Formula  Space group  Case  Method  Remark  Result
rutile TiO2  P42/mnm  Sc on Ti's site  HSE06  -  dNN(Sc–O) at q = +1 1.97 Å; off-center distance of the Sc dopant, charge state +1 0.30 Å; dNN(Sc–O) at q = -1 2.07 Å; off-center distance of the Sc dopant, charge state -1 0.00 Å
CCN/γ-TiAl(110) (Al-terminated)  -  -  optB88-vdW//rev-vdW-DF2  the same calculation in rev-vdW-DF2 missed its lab check  formation energy taking CH₄(g), NH₃(g) and H₂(g) as reference states 2.30 eV
sublimation 1/2 Mn2(C4H14NSi2)4(s) → MnC8H28N2Si4(g) (C4H14NSi2 has SMILES C[SiH](C)[N-][SiH](C)C)  -  P-1 phase, molecular solid, 1 formula unit in each primitive cell  rev-vdW-DF2  this method missed its lab check on differences between like compounds; the crystal's bond lengths may be wrong, to judge by measurements; this functional's sublimation energies depend on the pseudopotentials  electronic sublimation energy (no vibrational corrections) 181.1 kJ mol⁻¹; approximate solid-to-gas enthalpy change at 298 K (static energy change − 2RT) 176.1 kJ mol⁻¹
non-crystalline InGaZnO₄  -  O atom (bonded to 2 In, 1 Ga and 1 Zn; 2.95 Å from the defect) at an O vacancy (charge 0; the missing O was bonded to 2 In and 2 Ga; nearest metals In at 1.6 Å, Ga at 2.0 Å, Ga at 2.4 Å, In at 2.6 Å and Zn at 2.9 Å)  HSE06 on r²SCAN geometries  such values missed their lab check; a learned potential made the glass  C_Q(¹⁷O) 1.91 MHz
CHC(a) → C2(a) + H(a) on the Si-terminated (10-12) face of NbSi₂  -  -  r²SCAN+rVV10//rev-vdW-DF2  the same calculation in rev-vdW-DF2 missed its lab check  ETS − EIS, with the adsorbed reactant as initial state 1.78 eV
gas-phase reaction Hf(MeCp)2(CH3)2 + SiH3OH → Hf(OSiH3)(MeCp)2(CH3) + CH4  -  second reactant: a molecular model of a lone silanol, in its smallest model; surface modeled: silica  ωB97X-D3(BJ)  -  length of the reacting H–O bond in the second reactant 0.96 Å; Mayer bond order of the reacting H-O bond in the second reactant 0.94
rearranged NH₂/NH-terminated amorphous Si₃N₄ after replacement of 3.4 NH₂/nm² with Br  -  in-plane supercell area: 1.16 nm2  HSE06//r²SCAN+rVV10  a rebuilt layer, which a real surface needn't reach; one patch of a glass that a learned potential made  ΔE_vac vs. the unmodified surface (referenced to the potential deep in the slab) 1.20 eV
organosilicate glass (SiCOH) with one methyl group to each Si (modelled as Si22C22O33H66)  -  reaction Si-CH3 + NH3 → Si-NH2 + CH4 of one molecule with one Si-CH3 bond, at one 1.85 Å bond picked as typical, with the attacked Si bonded to 3 O and 1 C, and the leaving C to 3 H and 1 Si at angles of 110°, 111° and 112° to the bond  rev-vdW-DF2 on r²SCAN+rVV10 geometries  not checked against measurements; the glass is a bond-switching model  insertion energy of the intact molecule from the gas phase to a site beside the bond in the empty glass 0.17 eV
TaCp(NH)(CO) adsorbed on N-terminated ε-TaN(10-11)  -  -  rev-vdW-DF2  -  longest C-C bond length in the adsorbate 1.43 Å; C-O bond length of the adsorbed species 1.34 Å; Ta-N bond length of the adsorbed species 2.17 Å
MoOF₄ + SiH₄ → MoH(SiH₃O)F₄ addition transition state in the gas phase  -  on the singlet potential energy surface  ωB97X-D3(BJ)  -  modulus of the imaginary frequency ω‡ 417 cm^-1; Mo···Si separation in the additional bonding contact between the reactants 2.87 Å; Mayer bond order for the additional inter-reactant Mo-Si bond 0.27; Hirshfeld charge of the first reactant fragment -0.07 e
atomic F adsorbed on diamond(111), with one H on each top C atom  -  coverage 1.14 per nm², reacted: HF (with H from the surface, unbound)  r²SCAN+rVV10  not checked against measurements; other products may be lower  reactive chemisorption energy, gas-phase reference (negative = exothermic) -2.10 eV
amorphous WO₃ with 4.1 OH/nm² (model of the native oxide on W)  -  reaction O-H* + Ru(dmbd)(CO)3 → O-Ru(CO)3(dmbd·H)* (Ru(dmbd)(CO)3 = tricarbonyl(2,3-dimethylbutadiene)ruthenium), 1.46 nm² periodic slab model  r²SCAN+rVV10  this method missed its lab check on barriers; a lower path may exist; one patch of a glass that a learned potential made  activation barrier from the adsorbed state 0.75 eV; transition-state energy relative to the separated reactants -0.09 eV
bare (111) face of copper  -  reaction [C4H9O3P]H* + Hf(OtBu)4 → [C4H9O3P]Hf(OtBu)3* + tBuOH (Hf(OtBu)4 = tetrakis(tert-butoxo)hafnium) at a full inhibitor layer of butylphosphonic acid (bound by BuPO3H2 → PC4H10O3* + ½ H2; 5.4 per nm²), less one molecule per cell,, supercell area 1.48 nm², p_gas = 10 Pa  transition-state theory on rev-vdW-DF2//r²SCAN+rVV10  not checked against measurements; a chelated product may be lower; a higher saddle may lie on the way; a product has no bond to the surface, and might desorb; an unconfirmed saddle; the reference layer relaxed to a lower form; with estimated vibrations  common logarithm of the rate coefficient for the reverse process (per second) at 250 °C -1.3
NiSi  Pnma  Cu on Ni's site, rich limits set by the pure elements or spontaneous vacancies, ignoring other compounds  PBEsol on r²SCAN geometries  not checked against measurements  defect formation energy of dissolved Cu, Ni-rich chemical potentials, bulk Cu reference 1.35 eV; defect formation energy of dissolved Cu, Si-rich chemical potentials, bulk Cu reference 0.17 eV
LaRh3Si2  P6/mmm  r2SCAN structure  LAK + Boltzmann transport with a constant relaxation time  the same calculation in r2SCAN missed its lab check on Hall coefficients for a constant mean free path; so anisotropic that a polycrystal's value can lie far from the mean  low-field Hall coefficient R0 for H ∥ a at T = 295 K 0.282 ×10⁻¹⁰ m³/C; ordinary Hall resistivity per unit field ρH/B at 295 K for weak B along c (negative for electron-like conduction) -9.19 ×10⁻¹⁰ m³/C; ordinary Hall coefficient R0 in the weak-field limit at 295 K, averaged over directions (negative for electron-like carriers) -2.88 ×10⁻¹⁰ m³/C
intermediate in the gas-phase ligand-exchange reaction GaF₃ + AlH₃ → GaHF₂ + AlH₂F  -  on the singlet surface, new bonds made with the old ones still present  r²SCAN-D4//ωB97X-D3(BJ)  not checked against measurements  298 K enthalpy referenced to the isolated reactants -206.1 kJ mol⁻¹
gas-phase dissociation SH(NEt2)⁺ → SH⁺ + NEt2  -  -  ωB97M-V//ωB97X-D3(BJ)  not checked against measurements  fragmentation energy at 0 K 5.34 eV
Zr4Al3  P6/mmm  interstitial Cl  PBEsol  not checked against measurements; a host atom left its site as it relaxed  ΔEf relative to the most stable Cl site (Zr-rich limit set by E_f = 0 for a native defect) 1.50 eV; ΔEf relative to the most stable Cl site (Al-rich limit set by E_f = 0 for a native defect) 0.93 eV; defect formation energy relative to the lowest-energy Cl site, with chemical potentials halfway between their extremes 0.71 eV
BN  F-43m  W on B's site, in the growth that favours it most, with chemical potentials relative to the elements of 0 eV for W and -1.6 eV for B  r²SCAN with HSE06 band edges  not converged with the cell's size; an unsure finite-size correction; not checked against measurements  formation energy in the +3 charge state with the Fermi level at the valence band maximum 5.43 eV; formation energy in the +2 charge state with the Fermi level at the valence band maximum 5.70 eV
amorphous indium gallium zinc oxide (In:Ga:Zn = 1:1:2 in atomic ratio) with interstitial hydrogen  -  162-atom cell, configuration 4  r²SCAN + transition-state theory  a learned potential made the glass; not checked against measurements  DH/DD at 100 °C 1.2; DH/DD at 200 °C 1.2; DH/DD at 300 °C 1.2; DH/DD at 400 °C 1.3
gaseous SbMe2(NCO)⁻  -  doublet, anion of: (isocyanato)dimethylantimony  ωB97X-D3(BJ)  -  Sb Hirshfeld charge 0.09 e; Hirshfeld partial charge on each Me ligand -0.17 e; Hirshfeld charge on the isocyanato ligand -0.75 e; Sb Hirshfeld spin population 0.78; sum of Hirshfeld atomic spin populations within each CH3 ligand 0.05; Hirshfeld spin population on the isocyanato ligand 0.12
thermal ALD of CoSi2 on Si-terminated CoSi2(111) from Co2(CO)8, then SiCl4, then H2  -  doses: 10 Pa for 2 s then 100 Pa for 10 s then 100 Pa for 10 s, with 5 s purges  a mean-field microkinetic model on optB88-vdW//rev-vdW-DF2 (worse than guessing on published processes)  this model missed its lab check; growth from the precursor alone may be false; the model has no sink for the precursor's carbon, so any that stays limits growth; unlimited, CVD-like growth from an endless supply of gas, off the film's composition, with solid C favoured  net Co growth per cycle at 400 °C 12 atoms/nm²; net Si growth per cycle at 400 °C 0.051 atoms/nm²
CoCp2 adsorbed on Mo(110), with half a layer of O in threefold hollows (2×1)  -  coverage 0.89 per nm², intact  r²SCAN+rVV10  -  minimum nonbonded C(ads)···Mo(surf) distance 3.18 Å; maximum change in Co–C bond length upon adsorption -0.088 Å; largest change in carbon-carbon bond length on adsorption 0.024 Å
ligand substitution [Fe(H₂O)₆]³⁺ + C₄H₄O₄²⁻ → [Fe(C₄H₅O₄)(OH)(H₂O)₄]⁺ + H₂O in water  -  ligand, in any protonation state: succinate  LC-ωPBE-D3(BJ)/SMD//B3LYP-D4 with no outer waters  the same calculation in ωB97M-V/SMD missed its lab check; the method's mean absolute error on like measurements is 8.8 log units  log10 of the association constant at 25 °C 27.6
SiO2 on the polar faces of 4H-SiC (model 3)  -  C atom (bonded to 4 Si at 1.80 to 1.88 Å; 2.6 Å from the defect's centre; 1.5 Å into the 4H-SiC from the interface at the Si face (0001) of 4H-SiC) at a C dangling bond (backed by three Si, a C adatom on the hollow site) (charge -1; 0.4 Å into the amorphous SiO2 from the interface at the Si face (0001) of 4H-SiC) in a stack  HSE06 ΔSCF  atoms' shifts narrowly missed their lab check; one small model of the interface  C 1s core-level shift relative to the mean binding energy inside defect-free 4H-SiC -1.34 eV
F-43m SiGe containing 8.7×10²⁰ cm⁻³ of N_Ge defects (3.7% of Ge sites)  -  ordered alloy host, periodically repeated neutral impurities of 3m point symmetry, r2SCAN lattice of the dopant-free host, spin-orbit coupling not included  LAK on r²SCAN geometries  not checked against measurements; another form is close in energy, and other methods may prefer it  energy separation of the L valley from the lowest conduction band minimum in the undoped crystal 0.451 eV
the rock-salt TiC(001) / fcc Rh(111) junction  -  listed from the bottom up, matched at 10:15 surface cells, strained by up to 1%, each crystal's close-packed rows turned from the last one's by 4°  r2SCAN  this method missed its lab check; an idealized interface; it has moments that may be an artifact  work of adhesion between TiC (bottom) and Rh (top) 2.93 J/m²
1.85 at.% P-substituted Ge (Fd-3m, impurity density 8.1×10²⁰ cm⁻³)  -  periodically repeated neutral dopants, lattice constants fixed at the undoped r2SCAN values, no SOC, L-point conduction band edge  HSE06 on r²SCAN geometries  this method missed its lab check; the band edge that is followed isn't the host's outermost in this method  calculated ΔEg (undoped host, same electron density, jellium background) -0.035 eV
gaseous Co(CO)2(NO)(SMe2)  -  -  PBE0-D3(BJ)  -  dipole moment 4.45 D; highest occupied molecular orbital (HOMO) energy -6.14 eV; calculated frontier orbital energy gap 4.74 eV; vibrational zero-point energy 266.7 kJ mol⁻¹; entropy at 298 K and standard pressure 488 J/(mol K); harmonic vibrational frequency of the most intense IR band 2095 cm^-1
TaSi₂ (tantalum disilicide)  No. 180  -  r2SCAN  not checked against measurements  ballistic conductance per cross-sectional area of the bulk crystal for [2-1-10] transport at 300 K 0.373 ×10¹⁵ S/m²
bare RuAl(110) surface  -  C atom (in C4F3; bonded to C, and to 2 Ru and Al of the surface) of reacted hexafluorobutadiene (split into 3 × F (on Al and Ru) and C4F3 (on Al and Ru)), surface coverage 1.00 nm⁻²  RPBE ΔSCF on r²SCAN+rVV10 geometries  its lab check passed, but had no case like this; other products may be lower  C 1s core-electron binding energy (CEBE) from EF on a scale anchored to one measured line 283.34 eV
trigonal LN  -  Mg-for-Nb substitution (Mg_Nb)  r²SCAN with HSE06 band edges  a further charge may be stable  highest stable charge q 2 e; lowest stable charge state q -3 e